First-principles data

Q: What does r²SCAN give for MgCu₂SbS₄ in No. 121?
A: The Cu–S nearest-neighbor distance is 2.31 Å, the Mg–S nearest-neighbor distance is 2.45 Å and the Sb–S nearest-neighbor distance is 2.55 Å.

Task: estimate the r²SCAN result for Ga₂ZnNiY in No. 119.
Answer: Ni–Ga nearest-neighbor distance 2.42 Å, Zn–Ga nearest-neighbor distance 2.42 Å and Y–Ga nearest-neighbor distance 3.14 Å

Q: What does r2SCAN+rVV10 give for TiAg₃LiSe₄ in No. 215?
A: The Ti–Se nearest-neighbor distance is 2.48 Å, the Ag–Se nearest-neighbor distance is 2.58 Å and the Li–Se nearest-neighbor distance is 2.78 Å.

Task: estimate the r2SCAN+rVV10 result for HgBiI in No. 12.
Answer: Bi–Hg nearest-neighbor distance 2.79 Å and Hg–I nearest-neighbor distance 2.99 Å

Q: What does r²SCAN give for K4Pa3UN8 in R-3m?
A: The U–N nearest-neighbor distance is 2.29 Å, the Pa–N nearest-neighbor distance is 2.31 Å and the K–N nearest-neighbor distance is 2.99 Å.

Q: What does r²SCAN give for InBi₂O₅ in No. 62?
A: The In–O nearest-neighbor distance is 2.09 Å and the Bi–O nearest-neighbor distance is 2.15 Å.

Q: What does r²SCAN give for CsCF₅ in No. 38?
A: The C–F nearest-neighbor distance is 1.32 Å and the Cs–F nearest-neighbor distance is 2.77 Å.

Q: What does r2SCAN+rVV10 give for InMgCsAs₂ in No. 12?
A: The Mg–As nearest-neighbor distance is 2.62 Å, the In–As nearest-neighbor distance is 2.65 Å and the Cs–As nearest-neighbor distance is 3.66 Å.

Task: estimate the r²SCAN result for BaSr5 in C2/m.
Answer: minimum Sr–Sr interatomic distance 4.14 Å and Ba–Sr nearest-neighbor distance 4.26 Å

Q: What does r2SCAN+U give for UThO₄ in No. 166?
A: The U–O nearest-neighbor distance is 2.39 Å and the Th–O nearest-neighbor distance is 2.40 Å.

Task: estimate the r²SCAN result for CaAl2SiO6 in P2/c.
Answer: Si–O nearest-neighbor distance 1.62 Å, Al–O nearest-neighbor distance 1.72 Å and Ca–O nearest-neighbor distance 2.39 Å

Q: What does r²SCAN give for Al₂Au₄Ca in No. 139?
A: The minimum Al–Al interatomic distance is 2.72 Å, the minimum Au–Au interatomic distance is 2.78 Å and the Ca–Au nearest-neighbor distance is 2.88 Å.